{"formula": "amorphous indium gallium zinc oxide with an atomic ratio of In:Ga:Zn = 1:4:1", "case": "O atom (bonded to 1 In, 1 Ga and 2 Zn; 3.85 Å from the defect) at an O vacancy holding two H (charge +2; as one H on metal and a hydroxyl; the missing O was bonded to 3 Ga; nearest metals Ga at 1.5 Å, Zn at 2.9 Å, Ga at 3.0 Å, Ga at 3.0 Å and Ga at 3.0 Å)", "xc": "LAK on r2SCAN geometries", "remark": "such values missed their lab check; a learned potential made the glass; includes a lasting rearrangement of the glass", "oxygen-17 quadrupolar coupling C_Q [MHz]": -2.38}
{"formula": "amorphous form of Ga₂O₃", "case": "O atom (bonded to 3 Ga; 2.92 Å from the defect) at an O vacancy (charge +2; the missing O was bonded to 3 Ga; nearest metals Ga at 1.9 Å, Ga at 2.2 Å, Ga at 2.9 Å, Ga at 3.0 Å and Ga at 3.2 Å)", "xc": "HSE06 on r2SCAN geometries", "remark": "such values missed their lab check; a learned potential made the glass; includes a lasting rearrangement of the glass", "oxygen-17 quadrupolar coupling C_Q [MHz]": 5.88}
{"formula": "a-InGaZnO₄ (cooling rate 3 K/ps)", "case": "O atom (bonded to 1 In, 1 Ga and 1 Zn at 1.83 to 2.15 Å) (the higher in coupling of 2 such), defect-free, melt-quenched sample 6", "xc": "r2SCAN", "remark": "such values missed their lab check; a learned potential made the glass", "oxygen-17 quadrupolar coupling C_Q [MHz]": 5.41, "electric-field-gradient (EFG) asymmetry η": 0.58}
{"formula": "a-GaZnO (Ga:Zn = 1:2)", "case": "O atom (bonded to 2 Ga and 1 Zn at 1.82 to 1.91 Å), defect-free, melt-quenched sample 7", "xc": "HSE06 on r2SCAN geometries", "remark": "such values missed their lab check; a learned potential made the glass", "oxygen-17 quadrupolar coupling C_Q [MHz]": 5.52}
{"formula": "amorphous indium gallium zinc oxide with an atomic ratio of In:Ga:Zn = 2:1:3", "case": "O atom (bonded to 2 In, 1 Ga and 1 Zn; 2.86 Å from the defect) at interstitial H (charge +1; as a hydroxyl; nearest metals Zn at 2.4 Å, Ga at 2.4 Å, In at 2.4 Å, Zn at 2.6 Å and In at 2.7 Å)", "xc": "HSE06 on r2SCAN geometries", "remark": "such values missed their lab check; a learned potential made the glass; includes a lasting rearrangement of the glass", "oxygen-17 quadrupolar coupling C_Q [MHz]": 3.54}
{"formula": "a-InZnO (In:Zn = 1:2)", "case": "O atom (of a hydroxyl; neighbours In at 2.17 Å (which has 5 O), In at 2.33 Å (6 O), In at 2.34 Å (5 O); H at 0.970 Å; 0.97 Å from the defect) at interstitial H (charge +1; as a hydroxyl; nearest metals In at 2.5 Å, In at 2.5 Å, In at 2.6 Å, In at 2.7 Å and In at 3.5 Å)", "xc": "HSE06 on r2SCAN geometries", "remark": "such values missed their lab check; a learned potential made the glass; includes a lasting rearrangement of the glass", "oxygen-17 quadrupolar coupling C_Q [MHz]": -5.19, "electric-field-gradient (EFG) asymmetry η": 0.29}
{"formula": "amorphous In-Zn oxide (In:Zn = 5:1)", "case": "O atom (bonded to 3 In and 1 Zn; 2.69 Å from the defect) at an O vacancy holding one H (charge +1; as H on metal; the missing O was bonded to 4 In; nearest metals In at 2.0 Å, In at 2.4 Å, In at 2.4 Å, In at 2.9 Å and In at 3.4 Å)", "xc": "LAK on r2SCAN geometries", "remark": "such values missed their lab check; a learned potential made the glass; the sign means little, as η is near 1", "oxygen-17 quadrupolar coupling C_Q [MHz]": -2.43}
{"formula": "amorphous indium gallium zinc oxide with an atomic ratio of In:Ga:Zn = 2:1:2", "case": "O atom (bonded to 3 In and 1 Zn; 3.87 Å from the defect) at an O vacancy holding one H (charge -1; as H on metal; the missing O was bonded to 3 In and 1 Zn; nearest metals In at 1.8 Å, In at 2.2 Å, Zn at 2.2 Å, In at 2.3 Å and Zn at 3.7 Å)", "xc": "r2SCAN", "remark": "such values missed their lab check; a learned potential made the glass; it may ionize in a larger cell; metals trap two of the electrons, and in HSE06 such forms are almost never as stable as charge +1; the sign means little, as η is near 1", "oxygen-17 quadrupolar coupling C_Q [MHz]": -2.06, "electric-field-gradient (EFG) asymmetry η": 0.99}
{"formula": "a-GaZnO (Ga:Zn = 5:1)", "case": "O atom (bonded to 2 Ga and 1 Zn at 1.81 to 2.03 Å), defect-free, melt-quenched sample 3", "xc": "HSE06 on r2SCAN geometries", "remark": "such values missed their lab check; a learned potential made the glass", "oxygen-17 quadrupolar coupling C_Q [MHz]": 4.57}
{"formula": "a-InGaO (In:Ga = 1:2)", "case": "O atom (bonded to 2 In and 2 Ga; 4.00 Å from the defect) at interstitial H (charge +1; as a hydroxyl; nearest metals Ga at 2.4 Å, Ga at 2.5 Å, In at 2.5 Å, Ga at 2.6 Å and In at 2.8 Å)", "xc": "LAK on r2SCAN geometries", "remark": "such values missed their lab check; a learned potential made the glass", "oxygen-17 quadrupolar coupling C_Q [MHz]": -2.35}
{"formula": "amorphous In-Ga-Zn oxide (In:Ga:Zn = 3:2:1)", "case": "O atom (bonded to 1 In, 1 Ga and 1 Zn; 3.24 Å from the defect) at an O vacancy holding one H (charge +1; as H on metal; the missing O was bonded to 1 In, 2 Ga and 1 Zn; nearest metals Ga at 1.8 Å, In at 2.0 Å, Ga at 2.6 Å, Zn at 3.1 Å and Ga at 3.2 Å)", "xc": "r2SCAN", "remark": "such values missed their lab check; a learned potential made the glass; the sign means little, as η is near 1", "oxygen-17 quadrupolar coupling C_Q [MHz]": 4.50, "electric-field-gradient (EFG) asymmetry η": 0.94}
{"formula": "amorphous indium gallium zinc oxide with an atomic ratio of In:Ga:Zn = 1:3:2", "case": "O atom (bonded to 1 In and 2 Ga; 2.64 Å from the defect) at an O vacancy holding one H (charge -1; as H on metal; the missing O was bonded to 2 In, 1 Ga and 1 Zn; nearest metals Ga at 2.1 Å, In at 2.2 Å, Zn at 2.2 Å, In at 2.4 Å and Zn at 3.2 Å)", "xc": "r2SCAN", "remark": "such values missed their lab check; a learned potential made the glass; it may ionize in a larger cell; metals trap two of the electrons, and in HSE06 such forms are almost never as stable as charge +1", "oxygen-17 quadrupolar coupling C_Q [MHz]": 5.98, "electric-field-gradient (EFG) asymmetry η": 0.20}
{"formula": "amorphous indium gallium zinc oxide with an atomic ratio of In:Ga:Zn = 3:1:2", "case": "O atom (bonded to 1 In, 1 Ga and 1 Zn; 3.02 Å from the defect) at an O vacancy holding one H (charge -1; as H on metal; the missing O was bonded to 3 In and 1 Ga; nearest metals In at 2.0 Å, Ga at 2.1 Å, In at 2.2 Å, In at 2.2 Å and Zn at 3.3 Å)", "xc": "r2SCAN", "remark": "such values missed their lab check; a learned potential made the glass; it may ionize in a larger cell; metals trap two of the electrons, and in HSE06 such forms are almost never as stable as charge +1", "oxygen-17 quadrupolar coupling C_Q [MHz]": 4.93, "electric-field-gradient (EFG) asymmetry η": 0.33}
{"formula": "a-InGaO (In:Ga = 1:5)", "case": "O atom (bonded to 3 Ga; 2.13 Å from the defect) at an O vacancy with two H 4.0 and 5.8 Å away (charge +2; as one H on metal and a hydroxyl; the missing O was bonded to 3 Ga; the metals nearest to the vacant site are Ga at 2.1 Å, Ga at 2.2 Å, Ga at 2.6 Å, Ga at 2.8 Å and Ga at 3.0 Å)", "xc": "LAK on r2SCAN geometries", "remark": "such values missed their lab check; a learned potential made the glass; includes a lasting rearrangement of the glass", "oxygen-17 quadrupolar coupling C_Q [MHz]": 3.52}
{"formula": "a-InZnO (In:Zn = 2:1)", "case": "O atom (bonded to 4 In at 2.17 to 2.26 Å), defect-free, melt-quenched sample 4", "xc": "r2SCAN", "remark": "such values missed their lab check; a learned potential made the glass; the sign means little, as η is near 1", "oxygen-17 quadrupolar coupling C_Q [MHz]": 1.58, "electric-field-gradient (EFG) asymmetry η": 0.97}
{"formula": "amorphous In-Zn oxide (In:Zn = 1:1)", "case": "O atom (bonded to 4 In; 2.95 Å from the defect) at an O vacancy holding two H (charge 0; as two H on metals; the missing O was bonded to 2 In and 2 Zn; nearest metals Zn at 2.0 Å, In at 2.1 Å, Zn at 2.5 Å, In at 2.7 Å and In at 3.4 Å)", "xc": "r2SCAN", "remark": "such values missed their lab check; a learned potential made the glass; the structure isn't a minimum in HSE06", "oxygen-17 quadrupolar coupling C_Q [MHz]": -1.82, "electric-field-gradient (EFG) asymmetry η": 0.49}
{"formula": "amorphous In-Ga-Zn oxide (In:Ga:Zn = 5:1:6)", "case": "O atom (bonded to 1 In and 2 Ga at 1.85 to 2.14 Å), defect-free, quenched sample 5", "xc": "r2SCAN", "remark": "such values missed their lab check; a learned potential made the glass", "oxygen-17 quadrupolar coupling C_Q [MHz]": 4.35, "electric-field-gradient (EFG) asymmetry η": 0.42}
{"formula": "amorphous Ga-Zn oxide (Ga:Zn = 1:1)", "case": "O atom (bonded to 2 Ga and 1 Zn; 1.81 Å from the defect) at an O vacancy holding two H (charge +2; as one H on metal and a hydroxyl; the missing O was bonded to 2 Ga and 1 Zn; nearest metals Ga at 1.8 Å, Zn at 2.2 Å, Ga at 2.9 Å, Zn at 3.1 Å and Ga at 3.2 Å)", "xc": "HSE06 on r2SCAN geometries", "remark": "such values missed their lab check; a learned potential made the glass", "oxygen-17 quadrupolar coupling C_Q [MHz]": 4.92}
{"formula": "a-InGaO (In:Ga = 2:1)", "case": "O atom (bonded to 4 In; 2.88 Å from the defect) at an O vacancy holding one H (charge +1; as H on metal; the missing O was bonded to 4 In; nearest metals In at 2.0 Å, In at 2.3 Å, In at 2.4 Å, In at 2.5 Å and In at 3.3 Å)", "xc": "r2SCAN", "remark": "such values missed their lab check; a learned potential made the glass; includes a lasting rearrangement of the glass", "oxygen-17 quadrupolar coupling C_Q [MHz]": -1.38, "electric-field-gradient (EFG) asymmetry η": 0.30}
{"formula": "amorphous In-Ga-Zn oxide (In:Ga:Zn = 1:3:6)", "case": "O atom (bonded to 4 Zn; 3.69 Å from the defect) at an O vacancy (charge +2; the missing O was bonded to 1 Ga and 2 Zn; nearest metals Zn at 1.8 Å, Ga at 2.4 Å, Zn at 2.5 Å, Zn at 2.7 Å and Ga at 2.8 Å)", "xc": "LAK on r2SCAN geometries", "remark": "such values missed their lab check; a learned potential made the glass; includes a lasting rearrangement of the glass", "oxygen-17 quadrupolar coupling C_Q [MHz]": 2.02}
{"formula": "amorphous Ga-Zn oxide (Ga:Zn = 2:1)", "case": "O atom (bonded to 3 Zn; 3.44 Å from the defect) at interstitial H (charge -1; as a hydroxyl; nearest metals Ga at 2.3 Å, Zn at 2.5 Å, Ga at 2.7 Å, Zn at 2.8 Å and Ga at 2.9 Å)", "xc": "HSE06 on r2SCAN geometries", "remark": "such values missed their lab check; a learned potential made the glass; metals trap two of the electrons", "oxygen-17 quadrupolar coupling C_Q [MHz]": 5.75}
{"formula": "amorphous In-Ga-Zn oxide (In:Ga:Zn = 3:1:1)", "case": "O atom (bonded to 2 In and 1 Ga at 1.91 to 2.15 Å), defect-free, quenched sample 5", "xc": "r2SCAN", "remark": "such values missed their lab check; a learned potential made the glass", "oxygen-17 quadrupolar coupling C_Q [MHz]": 5.50, "electric-field-gradient (EFG) asymmetry η": 0.11}
{"formula": "amorphous In-Zn oxide (In:Zn = 1:5)", "case": "O atom (bonded to 4 Zn at 1.93 to 2.05 Å), defect-free, quenched sample 6", "xc": "HSE06 on r2SCAN geometries", "remark": "such values missed their lab check; a learned potential made the glass", "oxygen-17 quadrupolar coupling C_Q [MHz]": 2.54}
{"formula": "amorphous indium gallium zinc oxide with an atomic ratio of In:Ga:Zn = 10:1:1", "case": "O atom (bonded to 2 In, 1 Ga and 1 Zn; 3.57 Å from the defect) at an O vacancy holding two H (charge +2; as one H on metal and a hydroxyl; the missing O was bonded to 2 In and 1 Ga; nearest metals Ga at 1.8 Å, In at 2.0 Å, In at 2.3 Å, In at 3.2 Å and In at 3.5 Å)", "xc": "r2SCAN", "remark": "such values missed their lab check; a learned potential made the glass", "oxygen-17 quadrupolar coupling C_Q [MHz]": 3.31, "electric-field-gradient (EFG) asymmetry η": 0.39}